[r²SCAN+U] La2NiPtO6 in C2/m: closest Pt–O contact distance = 2.02 angstrom, closest Ni–O contact distance = 2.04 angstrom, closest La–O contact distance = 2.37 angstrom
[r2SCAN] Sc3MgC in Pmmm: electric field gradient Vzz at Mg = 0.97 ×10²¹ V/m², ηQ(Mg) = 0.23, Mg quadrupolar coupling magnitude = 4.66 MHz, max. NQR freq. (Mg) = 1.38 MHz, electric field gradient Vzz at C = 0.44 ×10²¹ V/m², ηQ(C) = 0.64
[r2SCAN] BaPd12Ge6 in R-3m: ⟨q_Bader⟩(Ba) = 1.41 e, ⟨q_Bader⟩(Pd) = -0.31 e, ⟨q_Bader⟩(Ge) = 0.39 e
[r2SCAN] LaMn2Al2C in P4/mmm: reflectivity (450 nm) = 48 %, reflectivity (550 nm) = 48 %, reflectivity (633 nm) = 53 %, reflectivity (650 nm) = 55 %
[r2SCAN] ScZr3Sn2C2 in P3m1: ⟨V_Bader⟩(Sc) = 10.9 Å^3, ⟨V_Bader⟩(Zr) = 14.2 Å^3, ⟨V_Bader⟩(Sn) = 29.9 Å^3, ⟨V_Bader⟩(C) = 15.8 Å^3
[r2SCAN] Ti4Ta4Mo3 in C2/m (remark: metallic, and in good metals electrons carry most of the heat): bulk-to-shear modulus ratio = 2.86, longitudinal sound velocity = 4.95 km s⁻¹, transverse elastic wave velocity vt = 2.42 km s⁻¹, Debye-averaged speed of sound = 2.72 km s⁻¹, Debye temperature = 315 K, minimum lattice thermal conductivity κ_min = 0.83 W/mK
[r²SCAN+rVV10] ZrW2O8 in C2/m: energy separation ΔE to the next valence band = 0.15 eV
[r2SCAN] Ti3V2Ga3 in P63/mcm: Ti 3d PDOS per atom integrated over occupied states = 2.8, occupied Ti 3d band centre relative to EF = -1.20 eV, V 3d PDOS per atom integrated over occupied states = 3.9, occupied V 3d band centre relative to EF = -1.37 eV, Ga 4s PDOS per atom integrated over occupied states = 1.2, occupied Ga 4s band centre relative to EF = -6.61 eV
[r2SCAN] LaRu2Zn2B in P4/mmm: E_f = -0.42 eV/atom
[r2SCAN] LaPd6Sb4 in P-6m2: Drude plasma energy ħΩ_p = 3.53 eV, rms Fermi velocity ⟨v_F²⟩^(1/2) = 5.35 ×10⁵ m/s, λ × ρ0 = 22.2 ×10⁻¹⁶ Ω m², plasma frequency along the direction where it is lowest = 3.04 eV, ħω_p (max) = 4.33 eV, best-axis ρλ = 15.4 ×10⁻¹⁶ Ω m²
[r²SCAN+rVV10] YSc2Te4 in Cmcm: closest Sc–Te contact distance = 2.87 angstrom, closest Y–Te contact distance = 3.07 angstrom
[r2SCAN] praseodymium indate perovskite: shear modulus μ = 64.6 GPa, modulus of elasticity = 171 GPa, transverse contraction ratio = 0.32, ρ = 7.27 g cm⁻³, bulk modulus = 161 GPa, universal anisotropy index A^U = 0.12
[r2SCAN] HfMn6Ge6 in P6/mmm: Ge 4p PDOS per atom integrated over occupied states = 2.9, occupied Ge 4p band centre relative to EF = -3.93 eV
[r²SCAN+rVV10] C26H20Eu2N4O18 in P-1: electron density-of-states effective mass = 12 m_0, effective density of states for electrons at T = 300 K = 1e+21 cm⁻³, energy separation to the next conduction band of the same spin = 0.03 eV, energy offset to the CBM of the other spin channel = 2.67 eV, valence-band hole effective mass = 34 m_0, effective hole mass for density of states calculations = 12 m_0
[r²SCAN+rVV10] C14H11IN2S in P-1: electric field gradient Vzz at S = -26.7 ×10²¹ V/m², ηQ(S) = 0.64, S quadrupolar coupling magnitude = 44.8 MHz, max. NQR freq. (S) = 23.9 MHz, electric field gradient Vzz at I = 111 ×10²¹ V/m², ηQ(I) = 0.04
[r2SCAN] La4Pt2Au in I4_1/amd: ⟨V_Bader⟩(La) = 26.0 Å^3, ⟨V_Bader⟩(Pt) = 35.2 Å^3, ⟨V_Bader⟩(Au) = 41.1 Å^3